Task: estimate the r2SCAN result for NpLa2O6 (C2/m).
Answer: calculated minimum direct band gap 0.68 eV and bandgap calculated with spin–orbit coupling (SOC) 0.43 eV

Task: estimate the HSE06 result for KF2 (C2).
Answer: calculated minimum direct band gap 4.43 eV

Q: What does HSE06 give for hexagonal GaYO3 (P63cm)?
A: The calculated minimum direct band gap is 4.77 eV and the bandgap calculated with spin–orbit coupling (SOC) is 4.74 eV.

Task: estimate the HSE06 result for LiGe2O6As (C2/c).
Answer: calculated minimum direct band gap 4.68 eV and bandgap calculated with spin–orbit coupling (SOC) 4.67 eV

Q: What does HSE06 give for ULi2Cs3Br9 (P-3m1)?
A: The calculated minimum direct band gap is 3.10 eV.

Q: What does HSE06 give for CsP2AtO8 (C2/m)?
A: The calculated minimum direct band gap is 4.55 eV, the bandgap calculated with spin–orbit coupling (SOC) is 2.84 eV and the calculated min. direct gap (incl. SOC) is 2.92 eV.

Task: estimate the r2SCAN result for SrAgHF6 (P-1).
Answer: calculated minimum direct band gap 2.27 eV

Task: estimate the HSE06 result for GaCuCOCl4 (P-1).
Answer: calculated minimum direct band gap 5.13 eV and bandgap calculated with spin–orbit coupling (SOC) 5.10 eV

Task: estimate the r²SCAN+rVV10 result for C7H11O15S2Sc3 (P-1).
Answer: calculated minimum direct band gap 3.79 eV

Q: What does HSE06 give for C16H22N4NiO10S2 (P-1)?
A: The calculated minimum direct band gap is 3.71 eV.

Task: estimate the HSE06 result for Zr3Ca2O8 (C2/m).
Answer: calculated minimum direct band gap 5.51 eV and bandgap calculated with spin–orbit coupling (SOC) 5.40 eV

Q: What does HSE06 give for IrCoZr2As2 (Pm)?
A: The calculated minimum direct band gap is 1.73 eV, the bandgap calculated with spin–orbit coupling (SOC) is 1.43 eV and the calculated min. direct gap (incl. SOC) is 1.63 eV.

Task: estimate the HSE06 result for VZnBiO5 (P21/c).
Answer: calculated minimum direct band gap 4.31 eV, bandgap calculated with spin–orbit coupling (SOC) 4.10 eV and calculated min. direct gap (incl. SOC) 4.16 eV

Task: estimate the r2SCAN result for CuAgPO4 (I-4).
Answer: calculated minimum direct band gap 0.81 eV

Task: estimate the r2SCAN result for ZnSr2Te2F2 (P-4m2).
Answer: calculated minimum direct band gap 2.30 eV and bandgap calculated with spin–orbit coupling (SOC) 2.07 eV

Q: What does HSE06 give for RuRbCsO4 (P21/m)?
A: The calculated minimum direct band gap is 2.74 eV.